Computed values

compound	case	theory	remark	free-electron density normalized to the dopant density (n/N_dop)
Ia-3 phase of In2O3 in which bromine substitutes for 4.17% of the oxygen atoms (1.9×10²¹ dopants per cm³)	periodic array of neutral dopants, at the undoped r2SCAN lattice, no spin-orbit coupling	DFT-r2SCAN	not checked against measurements	1
InAlP2 (P-4m2) with 3.12% of the P sites occupied by Te (6.8×10²⁰ cm⁻³)	ordered alloy, periodic array of neutral dopants, at the undoped r2SCAN lattice, no spin-orbit coupling	LAK on r2SCAN geometries	not checked against measurements	1
Si-doped GaAlAs2 (P-4m2, 1.4×10²¹ cm⁻³, 12.5% of Al sites substituted)	ordered alloy, periodic array of neutral dopants, at the undoped r2SCAN lattice, no spin-orbit coupling	LAK on r2SCAN geometries	not checked against measurements	1
R3m-structured InGaZnO4 with 4.9×10²⁰ Hf atoms per cubic centimeter in place of 4% of its In atoms	crystal with Ga and Zn in separate layers, periodic array of neutral dopants, at the undoped r2SCAN lattice, site symmetry 3m, no spin-orbit coupling	LAK on r2SCAN geometries	not checked against measurements; another form is close in energy, and other methods may prefer it	1
Se-substituted InN (P63mc, N-site dopant fraction 1.39%, dopant density 4.5×10²⁰ cm⁻³)	periodic array of neutral dopants, at the undoped r2SCAN lattice, no spin-orbit coupling	LAK on r2SCAN geometries	not checked against measurements	1